DFT results

the O13 V6 (115) surface (Fmmm) (outermost layer 5 O, subsurface V) was studied in r2SCAN meta-GGA, where its directionally averaged tensile surface stress equals 0.3 N/m.